First-principles data

tetragonal GaMg$_2$SrGe [I4mm, #107]; r²SCAN; resistivity times mean free path along worst axis 40.8 ×10⁻¹⁶ Ω m²
monoclinic PtBa$_6$O$_5$ [C2/m, #12]; r²SCAN; electron mass (along b) 0.79 m_e; electron mass (at 11° from a) 0.97 m_e; electron mass (at 11° from the normal to the ab plane) 1.3 m_e
CrPO4 [Pnma]; r2SCAN+U; elastic constant (C11) 189 GPa; elastic constant (C12) 25.2 GPa; elastic constant (C13) 61.0 GPa; elastic constant (C22) 191 GPa; elastic constant (C23) 40.4 GPa; elastic constant (C33) 178 GPa
SrAuSb [P63/mmc]; HSE06; calculated band gap 0.00 eV